{"formula": "CoNi₂Ga", "sg": "P4/mmm, #123", "xc": "DFT-HSE06", "remark": "doubtful", "ΔEf [eV atom⁻¹]": -0.31}
{"formula": "ZrFe₄Au", "sg": "F4̄3m, #216", "xc": "r2SCAN+rVV10", "ΔEf [eV atom⁻¹]": -0.16}
{"formula": "BaCaS₂", "sg": "P6₃/mmc, #194", "xc": "DFT-r2SCAN", "ΔEf [eV atom⁻¹]": -2.40}
{"formula": "Au₂Ga₂SeS₃", "sg": "Cm, #8", "xc": "DFT-r2SCAN", "ΔEf [eV atom⁻¹]": -0.46}
{"formula": "BaSr₂Y₄O₉", "sg": "R3, #146", "xc": "DFT-PBEsol", "ΔEf [eV atom⁻¹]": -3.28}
{"formula": "Y4LiZn", "sg": "P4/mmm", "xc": "DFT (LDA)", "ΔEf [eV atom⁻¹]": -0.07}
{"formula": "NaAgZnSiTe₄", "sg": "I4̄, #82", "xc": "PET-OMat-S (machine-learned potential)", "ΔEf [eV atom⁻¹]": -0.35}
{"formula": "Ir2MnAl", "sg": "P4/mmm", "xc": "DFT-HSE06", "ΔEf [eV atom⁻¹]": -0.81}
{"formula": "Au2AgIn", "sg": "I4/mmm", "xc": "optB88-vdW", "ΔEf [eV atom⁻¹]": -0.11}
{"formula": "VTa₄MoC₆", "sg": "P3̄m1, #164", "xc": "DFT-PBEsol", "ΔEf [eV atom⁻¹]": -0.51}
{"formula": "MgSc₂O₄", "sg": "Cmce, #64", "xc": "optB88-vdW", "remark": "doubtful: it includes the strain energy of another functional's geometry", "ΔEf [eV atom⁻¹]": -3.45}
{"formula": "Ba₂Cd₃AgGe₄", "sg": "C222, #21", "xc": "DFT-PBEsol", "ΔEf [eV atom⁻¹]": -0.41}
{"formula": "MgHg₂Zn₂Se₅", "sg": "Imm2, #44", "xc": "DFT-r2SCAN", "ΔEf [eV atom⁻¹]": -0.71}
{"formula": "Sc3VO4Cl4", "sg": "Fmm2", "xc": "MS1", "remark": "doubtful: it includes the strain energy of another functional's geometry", "ΔEf [eV atom⁻¹]": -2.88}
{"formula": "K2Pt3Se4", "sg": "Fmmm", "xc": "DFT-r2SCAN", "ΔEf [eV atom⁻¹]": -0.77}
{"formula": "antiperovskite Lu₃AlC", "xc": "DFT-HSE06", "ΔEf [eV atom⁻¹]": -0.57}
{"formula": "SiGe₇", "sg": "Pmm2, #25", "xc": "PET-OMat-S (machine-learned potential)", "ΔEf [eV atom⁻¹]": 0.01}
{"formula": "TiPd2Sn", "sg": "I4/mmm", "xc": "DFT-HSE06", "remark": "doubtful: it includes the strain energy of another functional's geometry", "ΔEf [eV atom⁻¹]": -0.77}
{"formula": "Ta₃WNi₂", "sg": "Fmm2, #42", "xc": "DFT-HSE06", "ΔEf [eV atom⁻¹]": -0.12}
{"formula": "Ag3AlGa2Se6", "sg": "C2", "xc": "SevenNet-0 (machine-learned potential)", "ΔEf [eV atom⁻¹]": -0.50}
{"formula": "Cd₄S₂SeTe", "sg": "I4̄, #82", "xc": "rSCAN", "ΔEf [eV atom⁻¹]": -0.70}
{"formula": "Mg₂LaAs₂", "sg": "P3̄m1, #164", "xc": "PET-OMat-S (machine-learned potential)", "ΔEf [eV atom⁻¹]": -0.94}
{"formula": "MgYCuGa", "sg": "F4̄3m, #216", "xc": "DFT-PBEsol", "ΔEf [eV atom⁻¹]": -0.38}
{"formula": "ZrMo₃CN₃", "sg": "P3m1, #156", "xc": "rev-vdW-DF2", "remark": "doubtful: it includes the strain energy of another functional's geometry", "ΔEf [eV atom⁻¹]": -0.69}